Computed values

* VZr3P4 (space group P3m1, #156): HSE (remark: without LO-TO splitting) highest zone-center phonon 408 cm-1
* BNbO4 (space group F-43m, #216), (001) in-plane biaxial strain of -1%: r²SCAN energy relative to the unstrained cell 1.389 meV/atom, mean in-plane stress, positive in tension -1.218 GPa
* CoPt3Fe2 (space group C2/m, #12): PET-OMat-S (machine-learned potential) volume 14 Å³/atom
* Sr2CrNbO6 (space group C2/m), +3% uniaxial strain along [010]: PET-OMat-S+D3(BJ) (machine-learned potential) (remark: not the ground state) lowest optical phonon at the zone centre (negative if imaginary) -37.15 cm⁻¹
* GaAl3P3Sb (space group Cm), at 4 GPa: GFN1-xTB (tight binding) volume 21 Å³/atom
* SnAu2Cu3 (space group C2/m, #12), (010) in-plane biaxial strain of -3%: r²SCAN longest distance from Au to its first shell of neighbours 3.143 Å
* ScIr2Ga (space group Fm-3m), -1% biaxial strain in the (110) plane: GGA-PBEsol volume 15 Å³/atom
* CuAgO2 (space group C2/m, #12): AM05 density of states within about 0.2 eV of the Fermi level 0.357 states/eV per atom, mean Fermi velocity 2.223 10⁵ m/s